Q: What does r2SCAN give for W at the Σ3 symmetric tilt boundary with (112) boundary plane and [1$\bar{1}$0] tilt axis in fcc Ir (segregation site: most compressed Ir, boundary area per solute atom = 0.72 nm²) (remark: this method missed its lab check)?
A: The impurity segregation energy with respect to the substitutional position in bulk Ir (negative = attractive) is 0.10 eV.

Q: What does r2SCAN give for interfacial Si in the Ir(111)/Ti-TiN(111) coincidence interface (Ti-terminated TiN) (most open Ir site substituted (one solute per 1.02 nm²), 16:13 commensurate cells, misorientation 13.9°, TiN strains 0.8% and 0.8%) (remark: not checked against measurements; an idealized interface, with no sites tried inside the TiN)?
A: The impurity segregation energy with respect to the substitutional position in bulk Ir (negative = attractive) is 0.26 eV.